Calculated properties

SCAN predicts that the (001) surface plane of NaReO4 [I4_1/a] (8.7 Å film) (remark: doubtful: it includes the strain energy of another functional's geometry) has a surface energy of 0.26 J/m2. EAM (force field) predicts that Cu3Co2Pt4 [C2/m] has a K_0 of 198 GPa. DFT (LDA) gives the (110) surface plane of Ca5ZnIn4 [P4/mmm] (8.0 Å film) (remark: doubtful: the cells may differ in a second way, such as a distortion that only some of them made, so their differences needn't come from the stated change) an E_vac − E_F of 3.05 eV. DFT (r2SCAN) predicts that a neutral Au-on-Sn antisite (next to 2 Sn) in Sr3AuSn3 [P-1] (28-atom cell, from the pure elements) has a defect formation energy of 0.46 eV. DFT (r2SCAN) gives a neutral interstitial B atom in BaZnIn3 [I4mm] (25-atom cell) a maximum atomic displacement in the host lattice of 0.824 Å. hybrid DFT (HSE06) gives the (11-20) surface plane of SrAg2Zn [R-3m] (6.8 Å film) a density of states N(E) averaged over approximately E_F ± 0.2 eV of 0.408 states/eV per atom. DFT (LDA) predicts that the (11-20) surface plane of CdHg3Se2Te2 [R3m] (11.2 Å film) has a VBM depth below vacuum of 5.24 eV. WC predicts that the (110) surface plane of L21 ScCu2Ga (4.3 Å film) (remark: doubtful: it includes the strain energy of another functional's geometry) has a surface energy of 1.74 J/m2. PET-MAD-S 1.6 (machine-learned potential) gives ZnCdHg6Te8 [Pm] a formation energy per atom of -0.30 eV/atom. v2-sregTM predicts that a slab model of the (100) surface of RuRh3 (about 8 Å thick) has an E_vac − E_F of 5.18 eV. hybrid DFT (HSE06) gives the (11-20) surface plane of KPtO6I [P312] (5.2 Å film) a computed electronic band gap of 2.83 eV. r2SCAN+SOC predicts that a neutral Ti-on-Au antisite (site 2 of 5) in TiAu9 [C2/m] (30-atom cell) has a density of states N(E) averaged over approximately E_F ± 0.4 eV of 0.449 states/eV per atom. DFT (r2SCAN) gives a neutral Zr-on-Fe antisite in Zr2FeAl3 [R-3m] (24-atom cell) (remark: doubtful) a density of states N(E) averaged over approximately E_F ± 0.4 eV of 0.704 states/eV per atom, a spin polarisation in the vicinity of the Fermi level of 6.70 % and a total magnetic moment per cell of 3.082 μB. DFT (PBEsol) gives a neutral Ga vacancy (site 2 of 2) in InGa3Al2N6 [P2] (24-atom cell, from the pure elements) (remark: doubtful: it relaxed to a cell whose proportions differ from the given one's by over 8%) a defect formation energy of 7.43 eV. DFT (r2SCAN) predicts that a substitutional Cl impurity at the Se site (site 2 of 9) in a sheet of HfSn4SSe9 (1 in 18) (remark: doubtful) has an E_vac − E_F of 5.32 eV. DFT (r2SCAN) predicts that a neutral O monovacancy in Ti3InO [Cmcm] (30-atom cell) has a density of states N(E) averaged over approximately E_F ± 0.4 eV of 0.720 states/eV per atom.